First-principles data

When a (001)-cut slab of MnO (manganese(II) oxide) (approx. thickness 11 Å, Cu instead of the outermost Mn) is calculated with GGA-PBEsol, the vacuum work function is 4.62 eV.
When Ti3CN2(100) [No. 12] (d_slab = 4.5 Å) is calculated with r²SCAN, the vacuum work function is 3.78 eV.
When a (001)-cut slab of CuAuSn (approximately 13 Å in thickness, {001}-oriented with respect to the parent tetragonal axes) is calculated with r²SCAN, the vacuum work function is 4.62 eV.
When a (110) film of ScAg (about 10 Å thick, with Zn for the outermost Sc) is calculated with r²SCAN+rVV10, the vacuum work function is 4.14 eV.
We ran r²SCAN+D3(BJ) on a 2D sheet of HfZrSe2Te2 [No. 10] (1 monolayer) and found that its vacuum work function is 5.00 eV.
We ran r²SCAN on the (10-10) surface of C14 Laves phase CaLi2 [P63/mmc] (10.6 Å film) and found that its vacuum work function is 2.81 eV.
When alpha-tin(001) (film thickness: 14.9 Å, termination: H) is calculated with LDA (remark: doubtful), the vacuum work function is 4.86 eV.
When a 2D sheet of HfPtSe3Te [No. 6] (1 monolayer) is calculated with r²SCAN+D3(BJ) (remark: doubtful), the vacuum work function is 4.89 eV.
When the (11-20) surface of RuCoAl4 [R-3m] (8.1 Å film) is calculated with MS2, the vacuum work function is 4.49 eV.
We ran rSCAN on Si3CSn2(010) [No. 44] (d_slab = 17.7 Å) and found that its vacuum work function is 4.53 eV.
When a (11-20)-cut slab of TaC (tantalum carbide) (approx. thickness 8 Å, W instead of the outermost Ta) is calculated with GGA-PBEsol, the vacuum work function is 4.67 eV.
When epsilon-Hf3N2(11-20) (d_slab = 8.0 Å) is calculated with GGA-PBE, the vacuum work function is 3.27 eV.
We ran LDA on BaCu2PAs(100) [No. 107] (d_slab = 6.1 Å) and found that its vacuum work function is 4.11 eV.
When Nb2CN(10-10) [No. 164] (d_slab = 7.8 Å) is calculated with GGA-PBE, the vacuum work function is 3.60 eV.
We ran GGA-PBE on L11 PtCu(10-10) (d_slab = 3.9 Å) and found that its vacuum work function is 5.30 eV.
We ran r²SCAN on TiHf2NbC4(010) [No. 12] (d_slab = 6.4 Å) and found that its vacuum work function is 3.37 eV.
In the lab, MoN (phase not stated) shows a work function of 5.33 eV (capacitor top electrode material). When the (11-20) surface of WC-type MoN [P-6m2] (5.7 Å film) is calculated with GGA-PBE, the vacuum work function is 4.36 eV.
We ran LDA on FeNiB(110) [No. 69] (d_slab = 5.3 Å) and found that its vacuum work function is 4.64 eV.
We ran RPBE on NaCl-type scandium antimonide(001) (d_slab = 8.8 Å) and found that its vacuum work function is 4.00 eV.
When the (11-20) surface of Li2Zn [R3m] (5.7 Å film) is calculated with GGA-PBE, the vacuum work function is 2.93 eV.
When Ti2Pd3(001) [No. 63] (d_slab = 9.3 Å) is calculated with r²SCAN, the vacuum work function is 4.37 eV.
We ran vdW-DF-C09 on a sheet of Ge2Al2S5 [P-3m1] (2 layers) (remark: doubtful) and found that its vacuum work function is 5.39 eV.
We ran GGA-PBE on full-Heusler Co2FeAl(110) (d_slab = 4.0 Å) and found that its vacuum work function is 4.68 eV.
When YCu2Ge2(100) [No. 139] (d_slab = 8.0 Å) is calculated with LDA, the vacuum work function is 4.43 eV.